Simulation summary

| Formula | Space group | Case | Method | Remark | Result | experiment |
|---|---|---|---|---|---|---|
| CrNa5Cl8 | Cmmm | - | r2SCAN+U+rVV10 | the magnetic order is undecided | largest local moment 2.76 μ_B; magnetization 0.11 T; magnetic energy difference ΔE = E_other − EFM (lowest-energy other order) 0.0 meV per magnetic atom | - |
| Ta4CeB4 | Pmmn | - | PBE | - | theoretical density 12.81 g cm⁻³; E_compound − E_competing phases 75 meV/atom; cohesive energy 7.54 eV per atom; electronic density of states at the Fermi level N(EF) 0.46 per eV per atom | - |
| Fe3CoO6 | Pna21 | - | r2SCAN | - | net spin moment 0.00 μB/atom | - |
| Tl2S | Fd-3m | - | HSE06 | - | calculated smallest direct gap 0.75 eV | Tl2S (R-3): band gap = 1.2 eV |
| PtPdNa | Imma | - | r2SCAN | - | net spin moment 0.00 μB/atom | - |
| MnCsO4 | R3m | spin-restricted | r2SCAN | - | ΔEf -1.58 eV per atom | - |
| ZnTlKCl4 | P21/m | - | r2SCAN+rVV10 | - | calculated smallest direct gap 4.84 eV | - |
| Cs2Ni3Sn5Bi2 | P6/mmm | - | r2SCAN | - | ΔEf -0.25 eV per atom | - |